Simulation summary

Q: What does r2SCAN with half a core hole give for a hydroxyl's O at interstitial H (charge +1) in amorphous In-Ga-Zn oxide (In:Ga:Zn = 5:1:3) (remark: such values missed their lab check; a learned potential made the glass; some sites aren't minima in HSE06; some sites include a lasting rearrangement of the glass)?
A: The O K-edge XAS centroid (528–548 eV, 1 eV broadening, calibrated to the measured ZnO peak, averaged over 16 sites) is 539.91 eV, the center of gravity of the O K-edge absorption spectrum between 528 and 548 eV (broadened by 1 eV, calibrated against the measured peak of ZnO, lowest of 16 sites) is 539.35 eV, the center of gravity of the O K-edge absorption spectrum between 528 and 548 eV (broadened by 1 eV, calibrated against the measured peak of ZnO, highest of 16 sites) is 540.25 eV, the 1-sigma spread of the intensity-weighted mean energy of the O K-edge absorption over 16 sites is 0.28 eV, the center of gravity of the O K-edge absorption between 528 and 548 eV, averaged over the 6 sites with 2 In and 1 Zn nearest neighbors (1 eV broadening, calibrated against the experimental ZnO peak) is 539.77 eV and the mean O K-edge centroid energy for O bonded to 3 In (5 sites, 528–548 eV window, 1 eV broadening, calibrated against the experimental ZnO peak) is 539.92 eV.

Q: What does r2SCAN with half a core hole give for the O atom (of those within 4 Å) whose 1s level changes most at an O vacancy (charge +2) in amorphous In-Ga-Zn oxide (In:Ga:Zn = 1:2:1) (remark: such values missed their lab check; a learned potential made the glass; some sites include a lasting rearrangement of the glass)?
A: The center of gravity of the O K-edge absorption spectrum between 528 and 548 eV (broadened by 1 eV, calibrated against the measured peak of ZnO, highest of 16 sites) is 539.34 eV, the 1-sigma spread of the intensity-weighted mean energy of the O K-edge absorption over 16 sites is 0.30 eV, the O K-edge onset shift relative to the same atom without the defect, averaged over 16 sites is -0.12 eV, the change in onset energy of an atom's O K-edge absorption on introducing the defect, lowest of 16 sites is -1.22 eV, the O K-edge XANES onset shift vs. the same atom without the defect (max of 16 sites) is 0.65 eV and the spread (1 s.d.) of the X-ray absorption onset shift at the oxygen K edge among 16 sites is 0.47 eV.

Q: What does LAK with a full core hole on r2SCAN geometries give for the O atom (of those within 4 Å) whose 1s level changes most at an O vacancy (charge +2) in amorphous-phase Ga2O3 (remark: such values missed their lab check; a learned potential made the glass; some sites aren't minima in HSE06; some sites include a lasting rearrangement of the glass)?
A: The center of gravity of the O K-edge absorption spectrum between 528 and 548 eV (broadened by 1 eV, calibrated against the measured peak of ZnO, highest of 16 sites) is 539.11 eV, the 1-sigma spread of the intensity-weighted mean energy of the O K-edge absorption over 16 sites is 0.20 eV, the O K-edge onset shift relative to the same atom without the defect, averaged over 16 sites is 0.04 eV, the change in onset energy of an atom's O K-edge absorption on introducing the defect, lowest of 16 sites is -0.44 eV, the O K-edge XANES onset shift vs. the same atom without the defect (max of 16 sites) is 0.62 eV and the spread (1 s.d.) of the X-ray absorption onset shift at the oxygen K edge among 16 sites is 0.35 eV.

Task: estimate the LAK with a full core hole on r2SCAN geometries result for a random O atom in amorphous phase of InGaZnO4 (270 K/ps quench) (defect-free) (remark: such values missed their lab check; a learned potential made the glass).
Answer: center of gravity of the O K-edge absorption between 528 and 548 eV, averaged over the 3 sites with 1 In and 2 Zn nearest neighbors (1 eV broadening, calibrated against the experimental ZnO peak) 538.45 eV and center of gravity of the O K-edge absorption between 528 and 548 eV, averaged over the 3 sites with 1 In and 3 Zn nearest neighbors (1 eV broadening, calibrated against the experimental ZnO peak) 538.48 eV

Q: What does r2SCAN with half a core hole give for a hydroxyl's O at interstitial H (charge +1) in amorphous oxide with a metal composition of In:Ga:Zn = 1:1:4 (remark: such values missed their lab check; a learned potential made the glass; some sites include a lasting rearrangement of the glass)?
A: The center of gravity of the O K-edge absorption between 528 and 548 eV, averaged over the 4 sites with 1 In and 2 Zn nearest neighbors (1 eV broadening, calibrated against the experimental ZnO peak) is 540.15 eV, the mean O K-edge centroid energy for O bonded to 3 Zn (3 sites, 528–548 eV window, 1 eV broadening, calibrated against the experimental ZnO peak) is 540.16 eV, the O K-edge onset shift relative to the same atom without the defect, averaged over 15 sites is 1.95 eV, the change in onset energy of an atom's O K-edge absorption on introducing the defect, lowest of 15 sites is 1.35 eV, the O K-edge XANES onset shift vs. the same atom without the defect (max of 15 sites) is 2.61 eV and the spread (1 s.d.) of the X-ray absorption onset shift at the oxygen K edge among 15 sites is 0.30 eV.

Q: What does LAK with a full core hole on r2SCAN geometries give for a hydroxyl's O at interstitial H (charge +1) in amorphous oxide with a metal composition of In:Ga:Zn = 2:1:2 (remark: such values missed their lab check; a learned potential made the glass; some sites aren't minima in HSE06; some sites include a lasting rearrangement of the glass)?
A: The O K-edge XAS centroid (528–548 eV, 1 eV broadening, calibrated to the measured ZnO peak, averaged over 14 sites) is 539.37 eV, the center of gravity of the O K-edge absorption spectrum between 528 and 548 eV (broadened by 1 eV, calibrated against the measured peak of ZnO, lowest of 14 sites) is 538.95 eV, the center of gravity of the O K-edge absorption spectrum between 528 and 548 eV (broadened by 1 eV, calibrated against the measured peak of ZnO, highest of 14 sites) is 539.89 eV, the 1-sigma spread of the intensity-weighted mean energy of the O K-edge absorption over 14 sites is 0.31 eV, the center of gravity of the O K-edge absorption between 528 and 548 eV, averaged over the 3 sites with 2 In and 1 Zn nearest neighbors (1 eV broadening, calibrated against the experimental ZnO peak) is 539.44 eV and the center of gravity of the O K-edge absorption between 528 and 548 eV, averaged over the 3 sites with 1 In and 1 Zn nearest neighbors (1 eV broadening, calibrated against the experimental ZnO peak) is 539.43 eV.

Task: estimate the r2SCAN with half a core hole result for the O atom (of those within 4 Å) whose 1s level changes most at an O vacancy (charge +2) in amorphous oxide with a metal composition of In:Ga:Zn = 1:1:2 (remark: such values missed their lab check; a learned potential made the glass; some sites aren't minima in HSE06; most sites include a lasting rearrangement of the glass).
Answer: center of gravity of the O K-edge absorption spectrum between 528 and 548 eV (broadened by 1 eV, calibrated against the measured peak of ZnO, highest of 16 sites) 539.17 eV, 1-sigma spread of the intensity-weighted mean energy of the O K-edge absorption over 16 sites 0.28 eV, O K-edge onset shift relative to the same atom without the defect, averaged over 16 sites -0.19 eV, change in onset energy of an atom's O K-edge absorption on introducing the defect, lowest of 16 sites -0.78 eV, O K-edge XANES onset shift vs. the same atom without the defect (max of 16 sites) 0.87 eV and spread (1 s.d.) of the X-ray absorption onset shift at the oxygen K edge among 16 sites 0.49 eV